Relaxed structures from a DFT study of Fe on Zn's site at the perfect screw dislocation in ZnSe (F-43m)

They can include metastable forms and reference structures, such as a clean host or a free molecule. Learned potentials proposed many of the starting structures, and made any amorphous part.

The defect in the dipole's cell (FeSe288Zn287, charge +2, net moment 4.5 μB), relaxed in r2SCAN:
576
Lattice="21.2817 -19.6264 2.0022 20.5827 19.6264 -2.0039 0 0 16.0278" pbc="T T T"
Zn 30.058 10.24 -0.948
Se 13.792 9.334 -0.824
Se 27.723 9.476 -0.743
Zn 16.109 10.145 -0.66
Se 16.111 12.598 -0.661
Se 25.41 6.192 -0.553
Se 20.758 9.393 -0.571
Zn 23.065 10.24 -0.594
Zn 25.376 13.529 -0.621
Se 18.458 6.089 -0.535
Zn 20.759 6.941 -0.501
Se 23.065 12.693 -0.543
Zn 18.417 13.438 -0.542
Zn 18.478 3.638 -0.352
Se 18.402 15.891 -0.398
Zn 20.697 16.746 -0.358
Se 23.13 2.878 -0.294
Se 20.601 19.195 -0.086
Se 20.95 -0.433 0.047
Zn 16.342 0.344 0.047
Zn 23.221 0.439 0.034
Se 14.082 -0.513 0.148
Se 27.772 -0.393 0.084
Zn 21.035 -2.881 0.321
Se 5.655 2.923 0.318
Se 25.708 -3.647 0.414
Zn 14.105 -2.932 0.541
Zn 28.03 -2.867 0.508
Zn 35.949 3.564 0.451
Zn 7.925 3.8 0.592
Fe 33.179 0.322 0.702
Se 7.961 6.228 0.716
Se 30.406 -6.937 0.792
Se 33.536 2.743 0.77
Zn 11.804 -6.171 0.915
Se 11.801 -3.734 0.938
Zn 31.241 6.947 0.914
Se 10.297 9.392 0.946
Zn 32.748 -6.211 1.049
Se 32.767 -3.754 1.004
Se 31.229 9.396 1.019
Zn 10.308 6.934 1.052
Se 9.469 -6.935 1.169
Se 28.894 6.237 1.237
Zn 12.628 10.16 1.154
Se 12.673 2.724 1.308
Zn 28.841 3.822 1.333
Se 14.967 6.046 1.332
Zn 26.55 10.283 1.282
Zn 14.946 13.407 1.33
Zn 35.078 -2.976 1.408
Zn 7.102 -2.851 1.437
Zn 17.276 6.885 1.449
Se 17.277 9.341 1.358
Se 24.241 9.445 1.403
Zn 19.585 10.186 1.43
Se 26.556 12.733 1.359
Se 4.774 -3.64 1.546
Zn 14.975 3.579 1.516
Se 21.937 6.142 1.513
Zn 24.234 6.997 1.452
Se 19.584 12.641 1.46
Zn 21.89 13.487 1.473
Se 26.59 2.924 1.626
Se 21.867 15.941 1.626
Se 19.668 2.831 1.683
Zn 21.954 3.695 1.689
Se 6.884 -0.376 1.829
Se 35.074 -0.526 1.903
Zn 2.297 0.439 1.919
Zn 37.363 0.383 1.924
Zn 19.787 0.392 2.024
Se 17.514 -0.473 2.073
Se 24.393 -0.395 2.069
Zn 12.78 0.288 2.052
Zn 26.638 0.507 2.06
Se 20.014 -16.797 2.284
Zn 22.308 -15.932 2.27
Se 22.218 -3.686 2.344
Zn 8.985 0.636 2.261
Zn 4.482 3.747 2.334
Se 22.285 -13.484 2.45
Zn 17.568 -2.919 2.362
Zn 24.519 -2.847 2.385
Se 37.116 2.785 2.421
Zn 17.619 -12.746 2.518
Zn 24.588 -12.633 2.509
Zn 19.93 -9.441 2.538
Se 19.932 -6.985 2.512
Zn 22.237 -6.141 2.495
Se 15.277 -3.762 2.535
Se 15.299 -13.603 2.643
Se 17.62 -10.29 2.612
Se 24.593 -10.18 2.562
Se 26.915 -6.889 2.607
Zn 15.286 -6.206 2.641
Se 29.265 -3.614 2.576
Se 9.136 3.009 2.62
Zn 26.905 -9.348 2.684
Zn 12.976 -9.452 2.817
Zn 29.245 -6.097 2.759
Se 31.836 -0.431 2.805
Se 12.971 -7.006 2.889
Zn 32.425 3.716 2.854
Se 32.406 6.141 2.897
Zn 10.648 -2.856 2.969
Zn 31.621 -2.936 2.97
Se 33.908 -7.012 3.087
Se 11.476 6.085 3.102
Zn 30.057 10.241 3.059
Zn 8.302 -6.09 3.21
Se 10.78 -0.455 3.215
Zn 11.516 3.625 3.217
Se 13.792 9.336 3.184
Se 30.058 3.053 3.327
Zn 13.803 6.879 3.303
Zn 27.711 7.034 3.267
Se 27.724 9.473 3.263
Zn 16.109 10.15 3.346
Se 16.108 12.603 3.345
Se 36.219 -3.766 3.44
Se 8.306 -3.628 3.381
Se 20.759 9.393 3.436
Zn 23.065 10.24 3.414
Zn 25.376 13.529 3.386
Se 18.458 6.089 3.472
Se 25.412 6.19 3.452
Zn 20.76 6.941 3.506
Se 23.065 12.693 3.464
Zn 18.414 13.442 3.465
Zn 38.519 -2.926 3.616
Zn 3.587 -2.844 3.583
Zn 29.907 0.7 3.574
Se 16.186 2.779 3.572
Zn 25.409 3.752 3.619
Se 18.394 15.895 3.61
Se 23.134 2.878 3.71
Zn 18.478 3.638 3.655
Zn 20.692 16.746 3.65
Se 38.453 -0.477 3.919
Se 3.457 -0.393 3.891
Zn 5.714 0.502 3.882
Se 20.604 19.195 3.927
Zn 23.228 0.44 4.041
Zn 40.734 0.392 3.951
Se 20.956 -0.43 4.052
Se 27.865 -0.375 4.093
Zn 16.342 0.345 4.054
Zn 33.81 0.344 4.086
Se 14.082 -0.512 4.154
Se 23.48 -16.748 4.252
Zn 18.846 -15.978 4.319
Zn 21.039 -2.878 4.327
Se 5.655 2.923 4.325
Se 18.745 -3.726 4.374
Se 25.724 -3.636 4.418
Se 18.804 -13.531 4.502
Se 25.76 -13.436 4.513
Zn 21.113 -12.681 4.463
Se 21.109 -10.229 4.537
Se 23.42 -6.929 4.51
Zn 18.763 -6.178 4.514
Zn 14.105 -2.931 4.547
Zn 28.052 -2.864 4.53
Zn 35.923 3.609 4.491
Zn 16.463 -9.464 4.63
Zn 23.418 -9.386 4.559
Se 16.458 -7.015 4.634
Zn 25.731 -6.099 4.588
Zn 7.925 3.8 4.599
Zn 14.165 -12.727 4.684
Zn 28.064 -12.601 4.701
Se 28.074 -10.155 4.708
Se 33.611 2.76 4.714
Se 7.961 6.228 4.723
Se 14.146 -10.279 4.795
Se 30.405 -6.935 4.801
Zn 30.408 -9.396 4.917
Zn 11.805 -6.17 4.922
Se 11.802 -3.732 4.945
Se 32.741 -3.722 5.03
Zn 31.233 6.972 4.953
Se 10.295 9.392 4.953
Se 31.228 9.415 5.035
Zn 32.739 -6.176 5.057
Zn 10.308 6.935 5.059
Se 9.469 -6.933 5.175
Zn 12.624 10.168 5.158
Se 12.672 2.725 5.314
Se 14.967 6.046 5.338
Se 28.892 6.237 5.252
Zn 26.551 10.283 5.288
Zn 14.94 13.407 5.341
Zn 7.103 -2.851 5.444
Zn 35.06 -2.949 5.442
Zn 28.839 3.819 5.384
Se 17.277 9.341 5.362
Se 24.242 9.443 5.409
Zn 19.584 10.187 5.436
Se 26.557 12.733 5.365
Zn 14.974 3.58 5.523
Se 21.938 6.142 5.519
Zn 17.276 6.886 5.454
Zn 24.236 6.996 5.458
Se 19.583 12.641 5.466
Zn 21.889 13.487 5.48
Se 4.774 -3.64 5.553
Se 26.586 2.921 5.634
Se 21.865 15.941 5.633
Se 19.669 2.832 5.688
Zn 21.956 3.695 5.693
Se 6.883 -0.376 5.837
Se 35.058 -0.538 5.926
Zn 2.298 0.439 5.928
Zn 19.788 0.392 6.028
Zn 37.312 0.354 5.958
Se 17.515 -0.472 6.078
Se 24.411 -0.393 6.065
Zn 12.779 0.289 6.058
Zn 26.666 0.502 6.058
Se 20.017 -16.794 6.293
Zn 22.311 -15.931 6.277
Se 22.222 -3.682 6.348
Zn 8.984 0.636 6.269
Zn 4.482 3.746 6.341
Zn 17.569 -2.918 6.368
Zn 24.523 -2.845 6.389
Se 37.127 2.783 6.425
Se 22.285 -13.483 6.456
Zn 17.638 -12.726 6.531
Zn 24.588 -12.633 6.515
Zn 19.938 -9.431 6.546
Se 19.936 -6.977 6.518
Zn 22.241 -6.137 6.501
Se 15.278 -3.759 6.541
Se 17.63 -10.273 6.62
Se 24.591 -10.182 6.569
Se 26.908 -6.896 6.614
Zn 15.288 -6.203 6.648
Se 29.249 -3.631 6.59
Se 9.135 3.008 6.627
Se 15.323 -13.563 6.654
Zn 26.902 -9.351 6.691
Zn 12.979 -9.447 6.828
Zn 29.236 -6.101 6.769
Se 31.732 -0.447 6.764
Zn 32.442 3.654 6.824
Se 12.973 -7.001 6.896
Se 32.411 6.103 6.895
Zn 10.649 -2.855 6.976
Zn 31.583 -2.852 7.015
Se 33.901 -7.005 7.089
Se 11.475 6.085 7.108
Zn 30.055 10.248 7.076
Zn 8.302 -6.09 7.218
Se 10.78 -0.455 7.221
Zn 11.515 3.625 7.224
Se 13.79 9.336 7.188
Se 30.063 3.016 7.343
Zn 13.801 6.88 7.309
Zn 27.708 7.039 7.277
Se 27.723 9.477 7.272
Se 8.307 -3.628 7.388
Se 20.759 9.392 7.442
Zn 16.108 10.145 7.352
Zn 23.066 10.24 7.419
Se 16.109 12.596 7.35
Zn 25.377 13.528 7.392
Se 36.214 -3.775 7.454
Se 18.458 6.09 7.478
Se 25.411 6.189 7.459
Zn 20.76 6.941 7.512
Se 23.066 12.692 7.47
Zn 18.413 13.441 7.472
Zn 38.507 -2.924 7.628
Zn 3.586 -2.844 7.59
Se 16.186 2.779 7.578
Zn 25.406 3.75 7.627
Se 18.395 15.892 7.616
Zn 29.906 0.644 7.667
Se 23.131 2.876 7.716
Zn 18.478 3.638 7.66
Zn 20.689 16.746 7.657
Se 38.457 -0.478 7.935
Se 3.456 -0.393 7.901
Zn 5.712 0.501 7.891
Se 20.599 19.193 7.941
Zn 33.696 0.293 8.007
Zn 23.232 0.437 8.035
Zn 40.73 0.392 7.964
Se 20.958 -0.431 8.054
Se 27.819 -0.38 8.119
Zn 16.342 0.345 8.059
Se 14.081 -0.511 8.161
Se 23.48 -16.748 8.26
Zn 18.841 -15.98 8.332
Zn 21.04 -2.879 8.331
Se 5.654 2.922 8.333
Se 18.745 -3.726 8.38
Se 25.709 -3.643 8.427
Se 18.811 -13.53 8.512
Se 25.759 -13.438 8.52
Zn 21.116 -12.681 8.472
Se 21.11 -10.229 8.545
Se 23.416 -6.932 8.518
Zn 18.763 -6.178 8.521
Zn 28.032 -2.858 8.529
Zn 35.914 3.586 8.484
Zn 16.461 -9.464 8.639
Zn 23.417 -9.387 8.566
Se 16.458 -7.014 8.641
Zn 25.726 -6.104 8.594
Zn 14.105 -2.931 8.554
Zn 7.923 3.798 8.606
Zn 14.159 -12.729 8.694
Zn 28.063 -12.603 8.708
Se 28.072 -10.158 8.714
Se 33.606 2.728 8.709
Se 7.96 6.226 8.73
Se 14.144 -10.28 8.804
Se 30.402 -6.94 8.808
Zn 30.406 -9.398 8.925
Zn 11.806 -6.168 8.931
Zn 31.241 6.95 8.947
Se 11.802 -3.731 8.952
Se 32.734 -3.73 9.039
Se 10.295 9.389 8.96
Se 31.23 9.4 9.04
Zn 32.735 -6.173 9.064
Zn 10.307 6.933 9.067
Se 9.469 -6.928 9.186
Zn 12.624 10.164 9.165
Se 12.672 2.724 9.321
Se 14.966 6.045 9.344
Se 28.893 6.239 9.257
Zn 26.55 10.285 9.296
Zn 14.939 13.402 9.343
Zn 35.044 -2.941 9.449
Zn 28.845 3.819 9.364
Se 17.277 9.339 9.37
Se 24.241 9.444 9.416
Zn 19.584 10.186 9.442
Se 26.556 12.734 9.373
Zn 7.103 -2.852 9.452
Zn 14.974 3.579 9.529
Se 21.937 6.141 9.525
Zn 17.276 6.884 9.462
Zn 24.234 6.996 9.464
Se 19.584 12.64 9.472
Zn 21.889 13.486 9.486
Se 4.775 -3.641 9.559
Se 26.585 2.927 9.641
Se 21.867 15.939 9.638
Se 19.666 2.831 9.694
Zn 21.953 3.694 9.698
Se 6.884 -0.377 9.844
Se 35.013 -0.526 9.879
Zn 2.293 0.437 9.939
Zn 37.275 0.34 9.956
Zn 19.787 0.39 10.03
Se 17.514 -0.473 10.084
Se 24.384 -0.396 10.076
Zn 12.78 0.288 10.066
Zn 26.629 0.508 10.062
Se 20.019 -16.794 10.304
Zn 22.31 -15.932 10.287
Zn 8.985 0.635 10.276
Zn 4.48 3.745 10.35
Se 22.215 -3.685 10.357
Zn 17.569 -2.919 10.374
Zn 24.514 -2.847 10.396
Se 37.116 2.776 10.432
Se 22.287 -13.483 10.465
Zn 17.63 -12.732 10.536
Zn 24.588 -12.635 10.523
Se 19.933 -6.981 10.526
Zn 22.237 -6.14 10.509
Se 15.277 -3.761 10.548
Se 17.627 -10.278 10.627
Se 24.59 -10.184 10.577
Zn 19.935 -9.435 10.553
Se 26.904 -6.899 10.621
Se 29.236 -3.636 10.591
Se 9.135 3.008 10.634
Se 15.319 -13.577 10.658
Zn 26.901 -9.354 10.698
Zn 15.286 -6.205 10.656
Zn 12.977 -9.449 10.836
Zn 29.231 -6.103 10.772
Zn 32.457 3.628 10.804
Se 12.972 -7.003 10.904
Se 31.728 -0.464 10.873
Se 32.412 6.085 10.899
Zn 10.649 -2.856 10.985
Zn 31.571 -2.869 11.016
Se 33.901 -7.011 11.095
Se 11.475 6.083 11.116
Zn 30.06 10.236 11.081
Zn 8.302 -6.09 11.229
Se 10.781 -0.455 11.229
Zn 11.515 3.624 11.231
Se 13.792 9.333 11.194
Se 30.061 3.021 11.336
Zn 13.802 6.877 11.315
Zn 27.71 7.039 11.279
Se 27.723 9.477 11.279
Se 36.216 -3.783 11.448
Se 8.307 -3.628 11.397
Se 20.759 9.391 11.45
Zn 16.109 10.145 11.359
Zn 23.065 10.239 11.427
Se 16.11 12.596 11.356
Zn 25.375 13.529 11.4
Se 18.458 6.088 11.486
Se 25.41 6.193 11.466
Zn 20.76 6.94 11.519
Se 23.065 12.692 11.477
Zn 18.414 13.441 11.477
Zn 38.502 -2.922 11.629
Zn 3.587 -2.845 11.596
Se 16.186 2.777 11.585
Zn 25.4 3.755 11.628
Se 18.396 15.893 11.618
Zn 29.875 0.659 11.652
Se 23.126 2.878 11.723
Zn 18.479 3.636 11.668
Zn 20.692 16.744 11.661
Se 38.427 -0.481 11.941
Se 3.458 -0.394 11.907
Zn 5.714 0.501 11.897
Se 20.6 19.193 11.936
Zn 33.762 0.235 12.02
Zn 23.213 0.439 12.043
Zn 40.703 0.386 11.97
Se 20.944 -0.434 12.062
Se 27.798 -0.377 12.12
Zn 16.343 0.344 12.067
Se 14.082 -0.513 12.168
Se 23.479 -16.749 12.27
Zn 18.828 -15.987 12.338
Zn 21.035 -2.881 12.34
Se 5.655 2.922 12.34
Se 18.74 -3.729 12.388
Se 25.705 -3.644 12.435
Se 18.807 -13.535 12.518
Se 25.758 -13.439 12.528
Zn 21.111 -12.685 12.478
Se 23.414 -6.934 12.525
Zn 18.76 -6.181 12.529
Zn 28.025 -2.853 12.523
Zn 35.903 3.585 12.485
Se 21.108 -10.232 12.552
Zn 16.458 -9.469 12.645
Zn 23.415 -9.39 12.573
Se 16.455 -7.018 12.649
Zn 25.724 -6.105 12.6
Zn 14.105 -2.933 12.562
Zn 7.924 3.799 12.613
Zn 14.156 -12.738 12.692
Zn 28.062 -12.605 12.716
Se 28.071 -10.16 12.722
Se 33.604 2.703 12.712
Se 7.96 6.226 12.738
Se 14.143 -10.287 12.81
Se 30.401 -6.943 12.813
Zn 30.406 -9.401 12.931
Zn 11.805 -6.171 12.939
Zn 31.249 6.931 12.949
Se 11.802 -3.734 12.96
Se 32.747 -3.741 13.037
Se 10.296 9.39 12.967
Se 31.232 9.384 13.048
Zn 32.736 -6.184 13.07
Zn 10.307 6.933 13.074
Se 9.47 -6.937 13.193
Zn 12.628 10.158 13.171
Se 12.673 2.724 13.328
Zn 28.831 3.822 13.343
Se 28.893 6.24 13.261
Zn 26.549 10.284 13.303
Zn 35.066 -2.914 13.427
Se 14.967 6.045 13.351
Se 17.277 9.34 13.378
Se 24.24 9.444 13.423
Zn 19.584 10.186 13.449
Se 26.555 12.733 13.38
Zn 14.947 13.401 13.351
Zn 7.103 -2.851 13.459
Zn 14.975 3.579 13.537
Se 21.936 6.141 13.534
Zn 17.276 6.884 13.469
Zn 24.234 6.997 13.471
Se 19.584 12.64 13.478
Zn 21.889 13.486 13.493
Se 4.775 -3.641 13.566
Se 26.576 2.93 13.644
Se 21.867 15.94 13.644
Se 19.667 2.83 13.704
Zn 21.954 3.694 13.708
Se 6.885 -0.376 13.851
Zn 2.294 0.437 13.941
Se 34.945 -0.565 13.958
Zn 37.19 0.293 13.956
Zn 19.786 0.39 14.043
Se 17.513 -0.474 14.094
Se 24.368 -0.399 14.082
Zn 12.781 0.288 14.073
Zn 26.604 0.511 14.054
Se 20.009 -16.798 14.311
Zn 22.302 -15.935 14.294
Zn 8.986 0.636 14.283
Se 22.212 -3.688 14.365
Zn 17.567 -2.92 14.383
Zn 24.511 -2.849 14.403
Se 37.101 2.751 14.431
Zn 4.481 3.746 14.355
Se 22.282 -13.486 14.472
Zn 17.628 -12.736 14.54
Zn 24.585 -12.636 14.53
Se 19.931 -6.983 14.534
Zn 22.235 -6.143 14.516
Se 17.625 -10.282 14.634
Se 24.589 -10.184 14.584
Zn 19.933 -9.438 14.56
Se 26.907 -6.897 14.628
Se 15.276 -3.764 14.556
Se 29.242 -3.629 14.595
Se 9.136 3.008 14.641
Se 15.317 -13.581 14.663
Zn 26.901 -9.353 14.704
Zn 15.285 -6.209 14.663
Zn 12.976 -9.457 14.841
Zn 29.236 -6.105 14.775
Zn 32.436 3.589 14.758
Se 12.97 -7.01 14.912
Se 32.413 6.051 14.911
Zn 10.649 -2.856 14.991
Zn 31.587 -2.923 15.002
Se 31.759 -0.464 14.98
Se 33.91 -7.017 15.099
Se 11.476 6.084 15.123
Zn 8.302 -6.09 15.232
Se 10.781 -0.456 15.236
Zn 11.516 3.624 15.238
Se 30.046 3.013 15.322
Zn 13.803 6.877 15.324
Zn 27.708 7.038 15.283
Se 36.231 -3.78 15.446
Se 8.306 -3.628 15.403
Zn 38.517 -2.931 15.641
Zn 3.587 -2.844 15.603
Zn 29.813 0.661 15.612
Se 16.186 2.778 15.593
Zn 25.403 3.754 15.64
Se 38.442 -0.478 15.922
Se 3.458 -0.393 15.912
Zn 5.714 0.502 15.903
Zn 40.722 0.388 15.965
Se 23.479 -16.749 16.274
Zn 18.816 -15.997 16.343
Se 18.741 -3.73 16.396
Se 18.799 -13.544 16.524
Se 25.759 -13.437 16.534
Zn 21.106 -12.689 16.485
Se 23.414 -6.936 16.532
Zn 18.758 -6.183 16.536
Se 21.105 -10.236 16.559
Zn 23.413 -9.392 16.58
Zn 25.724 -6.108 16.608
Zn 14.151 -12.748 16.693
Zn 28.063 -12.603 16.723
Se 28.073 -10.156 16.728
Zn 16.455 -9.474 16.651
Se 16.454 -7.023 16.656
Se 14.139 -10.297 16.818
Zn 30.407 -9.4 16.937
